Simulation summary

crystal, symmetry, system, method, remark, result, experiment
kotulskite (PdTe), P63/mmc, "(11-20) surface, 6.2 Å film", r2SCAN+rVV10, doubtful, DOS within ~0.2 eV of EF 0.455 states/eV per atom, -
TaRuCu, #107, "substitutional platinum on the ruthenium site, on 1 of 9 sublattice sites", hybrid DFT (HSE06), doubtful: it includes the strain energy of another functional's geometry, energy of substitution -0.20 eV, -
MnAl₂Ge, #63, "(001) surface, slab thickness = 15.7 Å", HSE12, doubtful, E_vac − EF 4.06 eV, -
V₂WMo₂, #166, -, r2SCAN+rVV10, -, calculated E_gap 0.00 eV, -
Sr₅Ga₂, #15, "(001) surface, slab thickness = 8.1 Å", DFT (r2SCAN), -, E_vac − EF 2.69 eV, -
YbIn₃, -, "(111) film, film thickness ~8 Å", MS-B86bl, doubtful, DOS within ~0.2 eV of EF 0.588 states/eV per atom, -
Ru7Ni3, P-6m2, -, MACE-MPA-0 (machine-learned potential), -, second-order elastic constant C44 127.8 GPa; Poisson's ratio from the Hill-averaged bulk and shear moduli 0.263, -
Ti₆AuAs₂, #189, -, DFT (PBEsol), -, second-order elastic constant C33 200.3 GPa; second-order elastic constant C44 87.02 GPa; Poisson's ratio from the Hill-averaged bulk and shear moduli 0.286; longitudinal acoustic velocity (polycrystalline average) 5.840 km s⁻¹; polycrystalline transverse sound velocity 3.196 km s⁻¹; elastic-constant Debye temperature TD 419.9 K, -
In₄NPAs₂, #6, "substitutional zinc on the indium site (site 1 of 4), on 1 of 16 sublattice sites", DFT (r2SCAN), -, energy of substitution 0.47 eV, -
RuTlF₆, #166, "(112̄0) surface, slab thickness = 3.8 Å", optPBE-vdW, -, maximum spin magnetic moment on a single atom 2.070 Bohr magnetons, -
CdHg₂STe₂, #44, "(100) surface, slab thickness = 4.5 Å", SCAN+rVV10, doubtful: it includes the strain energy of another functional's geometry, surface energy σ 0.26 J m-2, -
La₄PSe₃, #139, -, SevenNet-l3i5 (machine-learned potential), -, Hill shear modulus 31.02 GPa; E_VRH 80.82 GPa; second-order elastic constant C11 166.5 GPa; second-order elastic constant C12 21.75 GPa; second-order elastic constant C13 19.63 GPa; second-order elastic constant C33 159.4 GPa, -
Y10CdAg, I4/mmm, -, DFT (r2SCAN), -, formation enthalpy -0.08 eV per atom, -
Rb₂NaRhBr₆, -, "(10-10) film, ca. 13 Å thick, in the ordered crystal's own setting, outermost Rb sites occupied by K", sX-LDA, -, calculated E_gap 3.03 eV, -
La₂RhPtP₂, #187, "(112̄0) surface, slab thickness = 4.1 Å", DFT (r2SCAN), -, DOS within ~0.2 eV of EF 0.677 states/eV per atom, -
CdZn₇S₅Se₃, #156, "substitutional antimony on the sulfur site (site 2 of 5), on 1 of 15 sublattice sites", DFT (r2SCAN), "doubtful: the moment doesn't fit the electron count, so bands are partly filled on this k-mesh", total spin magnetic moment of the cell 0.750 Bohr magnetons; maximum spin magnetic moment on a single atom 0.208 Bohr magnetons, -
ZnTe, #59, "(010) surface, slab thickness = 19.8 Å", HSEsol, -, CBM depth below vacuum 3.46 eV, "ZnTe (zincblende, F-43m): electron affinity = 3.53 eV (300 K)"
Y₄Ru₂Ag, -, "(0001) film, ca. 8 Å thick, in the ordered crystal's own setting, outermost Y sites occupied by Gd", DFT (PBEsol), -, average nearest-neighbour interatomic distance 2.952 Å; vertical distance between the top and bottom atoms 6.059 Å; shortest interatomic distance between a substituted site and the remainder of the film 3.014 Å, -
4Hb-TaS₂, -, "substitutional vanadium on the tantalum site (site 1 of 2), on 1 of 12 sublattice sites", HSE06+D3(BJ), -, maximum spin magnetic moment on a single atom 2.083 Bohr magnetons, -
TaCoCuAl, P4mm, "(110) surface, 9.9 Å film", MACE-MPA-0 (machine-learned potential), -, surface energy σ 1.80 J m-2, -
Hf₅Fe₂Au, #140, "neutral iron vacancy, calculated in a cell of 32 atoms", hybrid DFT (HSE06), -, DOS within ~0.4 eV of EF 0.638 states/eV per atom, -
Ag₂Cu₂Al₃, #160, "neutral aluminum vacancy (next to 6 Al and 6 Cu), 28-atom simulation cell, with respect to the elemental phases", DFT (PBEsol), -, formation enthalpy 1.63 eV, -
Hf₆C, #162, "neutral hafnium vacancy, C-rich environment, 28 atoms per supercell", OFR2, doubtful: it includes the strain energy of another functional's geometry, formation enthalpy 3.41 eV, -
Cr3Al4, I4/mmm, "neutral Cr vacancy (8-fold site), 35-atom cell", DFT (r2SCAN), -, average outward breathing displacement of the defect's nearest neighbours -0.127 Å; largest displacement magnitude among host-lattice atoms 0.128 Å, -